Calculated properties

At the DFT (PBE) level, the (11-20) surface of ferroelectric LiNbO3 (R3c) (10.4 Å film) shows an average distance from each atom to its closest neighbor of 1.884 Å, a film thickness t from the outermost nuclear positions of 9.797 Å and a shortest interatomic distance of 1.777 Å.
At the DFT (PBEsol) level, a (10-10)-oriented hexagonal NiTe surface (13.8 Å film) shows an average distance from each atom to its closest neighbor of 2.575 Å, a film thickness t from the outermost nuclear positions of 12.42 Å and a shortest interatomic distance of 2.525 Å.
At the PBE+D3(BJ) level, a 2D sheet of ZrHf2Se5Te (Cm, No. 8) (2 layers) shows an average distance from each atom to its closest neighbor of 2.684 Å, a z_max − z_min of the atomic positions of 9.705 Å and a mean interlayer distance of 6.226 Å.
At the DFT (PBEsol) level, the (010) surface of Pb2ZrTiO6 (Amm2) (8.0 Å film) shows an average distance from each atom to its closest neighbor of 2.017 Å, a film thickness t from the outermost nuclear positions of 7.741 Å and a shortest interatomic distance of 1.787 Å.
At the PBE+D3(BJ) level, a 2D sheet of SnNbS4 (P2/m, No. 10) (1 layer) shows an average distance from each atom to its closest neighbor of 2.499 Å, a z_max − z_min of the atomic positions of 2.917 Å, an a of 3.504 Å and a unit cell dimension b of 6.443 Å.
According to DFT (PBEsol), a (11-20)-oriented CuTa surface (R-3m, No. 166) (8.3 Å film) has an average distance from each atom to its closest neighbor of 2.587 Å, a film thickness t from the outermost nuclear positions of 6.699 Å and a shortest interatomic distance of 2.552 Å.
According to DFT (PBEsol), a (010)-oriented ordered W0.6Mo0.4 surface (Fmmm, No. 69) (6.7 Å film) has an average distance from each atom to its closest neighbor of 2.666 Å, a film thickness t from the outermost nuclear positions of 4.322 Å and a shortest interatomic distance of 2.658 Å.
According to DFT-LDA, a (001)-oriented B20-type MnGe surface (4.6 Å film) has an average distance from each atom to its closest neighbor of 2.354 Å, a film thickness t from the outermost nuclear positions of 3.122 Å and a shortest interatomic distance of 2.297 Å.
At the DFT (PBEsol) level, the (010) surface of Rb2Pd3Se4 (Fddd) (11.1 Å film) shows an average distance from each atom to its closest neighbor of 2.645 Å, a film thickness t from the outermost nuclear positions of 9.204 Å and a shortest interatomic distance of 2.377 Å.
At the DFT (PBEsol) level, the (010) surface of CV2 (Pbcn) (5.7 Å film) shows an average distance from each atom to its closest neighbor of 1.941 Å, a film thickness t from the outermost nuclear positions of 4.125 Å and a shortest interatomic distance of 1.910 Å.
According to DFT (PBE), a (100)-oriented FeLiAs surface (P4/nmm, No. 129) (5.7 Å film) has an average distance from each atom to its closest neighbor of 2.417 Å, a film thickness t from the outermost nuclear positions of 3.945 Å and a shortest interatomic distance of 2.297 Å.
According to DFT (PBEsol), the (100) surface of CrTaO4 (Cmmm) (9.7 Å film) has an average distance from each atom to its closest neighbor of 1.910 Å, a film thickness t from the outermost nuclear positions of 8.819 Å and a shortest interatomic distance of 1.814 Å.
According to DFT (PBEsol), the (0001) surface of Sc2O3 (P-3m1) (11.1 Å film) has an average distance from each atom to its closest neighbor of 2.102 Å, a film thickness t from the outermost nuclear positions of 9.594 Å and a shortest interatomic distance of 2.022 Å.
According to DFT (PBEsol), the (001) surface of La2CdSnO6 (P21/c) (6.0 Å film) has an average distance from each atom to its closest neighbor of 2.107 Å, a film thickness t from the outermost nuclear positions of 4.973 Å and a shortest interatomic distance of 1.992 Å.
According to DFT (PBE), a (10-10)-oriented YLa surface (P63/mmc, No. 194) (12.7 Å film) has an average distance from each atom to its closest neighbor of 3.539 Å, a film thickness t from the outermost nuclear positions of 11.45 Å and a shortest interatomic distance of 3.525 Å.
At the DFT (PBEsol) level, a (100)-oriented TaBiTe4 surface (Pmn21, No. 31) (5.8 Å film) shows an average distance from each atom to its closest neighbor of 2.737 Å, a film thickness t from the outermost nuclear positions of 4.818 Å and a shortest interatomic distance of 2.605 Å.
According to DFT (PBEsol), the (11-20) surface of ZnSiCS (R3m) (6.6 Å film) has an average distance from each atom to its closest neighbor of 1.951 Å, a film thickness t from the outermost nuclear positions of 6.011 Å and a shortest interatomic distance of 1.767 Å.
At the DFT (PBEsol) level, a (11-20)-oriented MnCrTe2 surface (P-3m1, No. 164) (8.2 Å film) shows an average distance from each atom to its closest neighbor of 2.691 Å, a film thickness t from the outermost nuclear positions of 6.434 Å and a shortest interatomic distance of 2.665 Å.
According to DFT (PBE), a (110)-oriented β-PbLi surface (7.6 Å film) has an average distance from each atom to its closest neighbor of 3.058 Å, a film thickness t from the outermost nuclear positions of 5.170 Å and a shortest interatomic distance of 3.029 Å.
At the DFT (PBEsol) level, a (100)-oriented ordered Ba0.5Sr0.5Zr0.5Ti0.5O3 surface (I-4, No. 82) (11.4 Å film) shows an average distance from each atom to its closest neighbor of 2.058 Å, a film thickness t from the outermost nuclear positions of 10.61 Å and a shortest interatomic distance of 1.759 Å.
At the DFT (PBE) level, a (100)-oriented IrTaSi2 surface (Pmn21, No. 31) (10.3 Å film) shows an average distance from each atom to its closest neighbor of 2.479 Å, a film thickness t from the outermost nuclear positions of 8.411 Å and a shortest interatomic distance of 2.416 Å.
At the DFT (PBEsol) level, the (10-10) surface of wurtzite CdTe (P63mc) (11.9 Å film) shows an average distance from each atom to its closest neighbor of 2.772 Å, a film thickness t from the outermost nuclear positions of 9.823 Å and a shortest interatomic distance of 2.707 Å.
According to DFT (PBE), the (11-20) surface of rhombohedral Sb (R-3m) (4.4 Å film) has an average distance from each atom to its closest neighbor of 2.907 Å, a film thickness t from the outermost nuclear positions of 1.821 Å and a shortest interatomic distance of 2.907 Å.
At the r2SCAN meta-GGA level, the (11-20) surface of HgZnSe2 (R3m) (8.3 Å film) shows an average distance from each atom to its closest neighbor of 2.468 Å, a film thickness t from the outermost nuclear positions of 7.087 Å and a shortest interatomic distance of 2.402 Å.